ordered Ga0.5Al0.5Se (P-6m2), -1% biaxial strain in the (0001) plane; HSE06+D3; calculated E_gap 2.0 eV
ZrW2MoSi4 (C2/m); r2SCAN; density 8.824 g cm⁻³; average nearest-neighbor distance ⟨d_NN⟩ 2.478 Å; unit-cell parameter a 9.151 Å; b-axis length 4.210 Å; length of lattice vector c 6.569 Å; β (conventional cell) 97.11 degrees
Ta3Mo5 (P4/mmm); WC; density of states N(E) averaged over approximately E_F ± 0.2 eV 0.493 states/eV per atom
InGaAl5P7 (R3m); PBEsol; electron effective mass 0.33 m₀